Computed values

F on O's site in amorphous In-Zn oxide (In:Zn = 5:1), mean over 6 sites with 3 In around the defect's anion, Fermi level at the conduction band minimum, against ½F2 and ½O2 / HSE06 (remark: a learned potential made the glass; not checked against measurements; some sites trap no further electrons) / defect formation energy E^f[X^q] for q = +1 -1.53 eV
clean Ge(001)-2×1, strained by +1.5% in its plane, reaction Ge2H6(g) → GeH3* + GeH3* (dissociative adsorption; the two halves go to the two atoms of one dimer) at whichever two nearby dimer atoms give the lowest path (bare Ge and bare Ge), 2.64 nm² cell / transition-state theory on HSE06-D3(BJ)//r2SCAN+rVV10 (remark: r2SCAN+rVV10 missed its lab check on barriers; a lower path may exist) / log10(rate/s⁻¹) per free site from the gas at 1 Torr, 300 °C 2.4 / log10(rate/s⁻¹) per free site from the gas at 1 Torr, 400 °C 2.3 / log10(rate/s⁻¹) per free site from the gas at 1 Torr, 500 °C 2.3 / log10 of the surface reaction rate constant in s⁻¹, starting from the adsorbed state, at 300 °C 6.9 / log10 of the surface reaction rate constant in s⁻¹, starting from the adsorbed state, at 400 °C 7.7 / log10 of the surface reaction rate constant in s⁻¹, starting from the adsorbed state, at 500 °C 8.4
hexagonal RhB / r²SCAN (remark: not checked against measurements) / Rh-s fraction of the projected DOS at the Fermi energy 1 % / Rh p contribution to the projected density of states at the Fermi level 2 % / percentage Rh d character of the projected density of states at the Fermi level 61 % / B-s fraction of the projected DOS at the Fermi energy 10 % / B p contribution to the projected density of states at the Fermi level 26 %
the aqueous cleavage of the Si-N bond of SiF2-NH in the ring SiF2NH(SiH2NH)2 (a cluster model of silicon nitride) by HF, 3 further explicit waters, etchant at 1 mol/L, an alternative to the lowest path found, associative path / r2SCAN-D4/SMD//B3LYP-D4 (remark: this method missed its lab check; ωB97M-V's Si-N barriers are far below those from measured etch rates) / ΔG‡(25 °C, largest rise from reactants or any earlier minimum) 52.7 kJ/mol
monoclinic HfO₂(-111) ALD starting surface with 2.3 terminal hydroxyls and 2.3 bridging hydroxyls (OH) per nm², reaction O-Hf(MeCp)2(OMe)* + H2O → O-Hf(MeCp)2(OH)* + MeOH (co-reactant's ligand exchange; following O-H* + Hf(MeCp)2Me(OMe) → O-Hf(MeCp)2(OMe)* + CH4; the grafted Hf is bonded to one O of the surface), A = 1.31 nm² per surface cell / r2SCAN+rVV10 (remark: not checked against measurements) / adsorption energy prior to reaction, negative for binding -1.28 eV / E(separated products) − E(separated reactants) 0.02 eV / E(separated products, best site found) − E(separated reactants) -0.18 eV / reaction energy from separated reactants to adsorbed products, before desorption -0.58 eV / energy cost of desorbing the gaseous product from the surface 0.59 eV
cubic Mo [Im-3m], N atoms randomly occupying interstitial sites, concentration of 3.0 per 100 host sites / PBEsol / ρ_calc 10.4 g/cm³ / relative volume difference from the pristine crystal with the same number of sites (uncertain by 0.5 percentage points or more) 1.5 %
a shorted capacitor of wurtzite Al0.67Sc0.33N (0001) between Pt(111) electrodes, 8 cation planes thick, ordered alloy with zigzag chains of the rarer cation, fcc Pt strained to fit the film, abrupt single-domain model, with 1/3 N removed and 1/3 O added for each outermost cation at its top interface, polarized away from the top interface, at the interface that the polarization points away from / r2SCAN+rVV10 (remark: not checked against measurements) / maximum O–cation rumpling at the film's termination (positive for O outward) -0.07 Å
reaction CH₂NH₂* → CHNH₂* + H* on Ru/Si-terminated CsCl-type RuSi(110) / r2SCAN+rVV10//rev-vdW-DF2 (remark: the same calculation in rev-vdW-DF2 missed its lab check) / energy barrier for the surface reaction from the adsorbed initial state 0.67 eV
gaseous Ru(O2CH)2, name: bis(formato)ruthenium / PBE0-D3(BJ)//ωB97X-D3(BJ) (remark: not checked against measurements; a ground state's spin is unsure) / adiabatic electron affinity (AEA) 1.24 eV / anion vertical detachment energy 1.35 eV
Al3Sc [Pm-3m], Co on Sc's site at the superlattice intrinsic stacking fault on (111), with a shift of 1/3[-1-12] / r²SCAN (remark: not checked against measurements; the reference site may not be converged; the guest's magnetic state differs between sites; a lower structure may be missing) / ΔE_seg (site adjacent to the fault plane, nearest position, negative = segregation favored) -0.455 eV / Δγ per 1% of sites (dilute random solution estimate) -7.9 mJ/m²
gas-phase reaction SnF4 + H2O → SnF3(OH) + HF / transition-state theory on r2SCAN-D4//PBE0-D3(BJ) (remark: not checked against measurements; the saddle lies below the separated products; the reactants first form a complex; the barrier from the reactants' complex may be much higher) / log10(k′/s⁻¹), with k′ the pseudo-first-order rate constant at 100 Pa co-reactant and 200 °C 4.9 / log10(k′/s⁻¹), with k′ the pseudo-first-order rate constant at 100 Pa co-reactant and 300 °C 4.6 / log10(k′/s⁻¹), with k′ the pseudo-first-order rate constant at 100 Pa co-reactant and 400 °C 4.4
amorphous TiO₂ with 4.1×10¹⁴ OH/cm², reaction O-H* + Ru(dmbd)(CO)3 → O-Ru(CO)3(dmbd·H)* (Ru(dmbd)(CO)3 = tricarbonyl(2,3-dimethylbutadiene)ruthenium), A = 1.46 nm² per cell / r2SCAN+rVV10 (remark: not checked against measurements; one patch of a glass that a learned potential made) / ΔE_rxn (separated reactants → adsorbed products) -0.73 eV
atomic F adsorbed on Si-terminated Mo3Si(110) / detailed balance with unit sticking on RPBE//rev-vdW-DF2 (remark: the same calculation in rev-vdW-DF2 missed its lab check on binding energies) / log₁₀ of the desorption rate coefficient in s⁻¹ at 200 °C -35.0 / log₁₀ of the desorption rate coefficient in s⁻¹ at 300 °C -26.4 / log₁₀ of the desorption rate coefficient in s⁻¹ at 400 °C -20.4
N₂H₄ adsorbed on Si-CH₃-terminated a-SiO₂ (4.1 Si-CH₃ nm⁻²), adsorbed without dissociation, 0.69/nm² / RPBE-D3//r2SCAN+rVV10 (remark: not checked against measurements; one small patch, and a learned potential made the glass) / adsorption energy (negative if bound) -0.55 eV
monoclinic ZrO2 [P21/c], C on O's site, on the 4e site with 3 Zr + 1 O neighbours at a mean 2.21 Å, in the growth that favours it most, with chemical potentials relative to the elements of 0 eV for C and -4.62 eV for O / r2SCAN with HSE06 band edges (remark: an unsure finite-size correction; not checked against measurements) / formation energy (charge +6, Fermi level at VBM) -11.37 eV / formation energy (charge +5, Fermi level at VBM) -8.56 eV / formation energy (charge +4, Fermi level at VBM) -6.87 eV
amorphous carbon-doped silicon oxide (SiCOH) with a methyl/Si molar ratio of two thirds (represented by Si₂₇C₁₈O₄₅H₅₄), one Ar atom, static, min.-energy site, 1 cell, d(center–nearest atom) = 2.71 Å in pristine glass, min. contact d(Ar···H) = 2.83 Å / r2SCAN+rVV10 (remark: the glass is a bond-switching model) / highest harmonic frequency of the guest (host atoms fixed) 80 cm^-1 / ω_harm of the guest (2nd highest mode, fixed host) 70 cm^-1 / 3rd highest harmonic frequency of the guest (host atoms fixed) 40 cm^-1
model native oxide of Mo: a-MoO₃, 4.1 OH nm⁻², reaction Ru(dmbd)(CO)3 → Ru(dmbd)(CO)2* + CO (Ru(dmbd)(CO)3 = tricarbonyl(2,3-dimethylbutadiene)ruthenium), A = 1.46 nm² per cell / HSE06-D3(BJ)//r2SCAN+rVV10 (remark: r2SCAN+rVV10 missed its lab check on barriers; an approximate top, which may be no true saddle; an electron probably moves on adsorption; its electronic state is in doubt; one patch of a glass that a learned potential made) / transition-state energy relative to the adsorbed state 1.13 eV
Cl2 adsorbed on bare cubic TaN(100), distorted, coverage 0.65 per nm², reacted: split into 2 × Cl (on Ta), 1 Cl-Cl bond opened / vdW-DF2 (remark: the thin slab distorts; the surface is metastable, as it has a lower form) / minimum Cl-Ta distance between adsorbate Cl and surface Ta 2.38 Å
gas-phase dissociation Ni(CO)2(CNMe)⁺ → Ni(CO)2 + CNMe⁺, CNMe: methyl isocyanide / ωB97M-V//ωB97X-D3(BJ) (remark: not checked against measurements; the double hybrid and the other functionals disagree) / dissociation energy at 0 K 6.35 eV
bare TiN(100) surface, reaction MoO2Cl2 → MoO2Cl* + Cl* at a full inhibitor layer of CF3COOH (bound by CF3COOH → C2O2F3* + ½ H2; 5.6 per nm²), A = 1.78 nm² per cell / r2SCAN+rVV10 (remark: its electronic state is in doubt) / partial charge of the reacting Ti atom at the transition state from Bader analysis 2.04 e / partial charge of the reacting Mo atom at the transition state from Bader analysis 2.38 e / partial charge of the reacting Cl atom at the transition state from Bader analysis -0.57 e
isolated neutral P–Fe atom pair, lowest-lying state found, classical elastic scattering, repulsive part of the interaction, Fe initially at rest, vs. P lab kinetic energy / scalar-relativistic r2SCAN (remark: not checked against measurements) / nuclear stopping cross-section Sn(E) at E = 155 eV 206 eV Å² / nuclear stopping cross-section Sn(E) at E = 466 eV 377 eV Å² / nuclear stopping cross-section Sn(E) at E = 1555 eV 624 eV Å² / nuclear stopping cross-section Sn(E) at E = 4664 eV 861 eV Å²
diamond(111), with one H on each top C atom, band of the antisymmetric C-H stretch of CH3 bonded to Si (6 modes per cell) at the reacting site after the step C-H* + SiMe3(NMe2) → C-SiMe3* + HNMe2, 0.9 nm² cell / PBEsol (remark: not checked against measurements; the product may have lower forms) / infrared intensity per cell for polarization perpendicular to the surface 17 km/mol
boron-doped germanium (Fd-3m) with a substitutional dopant concentration of 3.4×10²⁰ cm⁻³ (0.781 at.%), non-SOC calculation, ordered array of neutral impurities, host at its undoped r2SCAN lattice constants, conduction band edge defined at L / LAK on r2SCAN geometries (remark: the same calculation in HSE06 missed its lab check) / calculated change in Eg with doping (host-like valence edge to host-like conduction edge) -0.019 eV
aqueous cleavage of the Si-O bond of Si(OH)-O at a corner of the cube Si8O12, whose other corners bear H (a cluster model of SiO2) by HF with H3O⁺, 1 M pre-complexed etchant, +3 explicit H2O, associative route / ωB97M-V/SMD//B3LYP-D4 (remark: this method missed its lab check; in ωB97M-V/SMD it lies below a neighboring minimum, so is no barrier from that side) / G_rel of the 2nd TS (H transfer, 25 °C, reference: reactants at infinite separation) 34.2 kJ/mol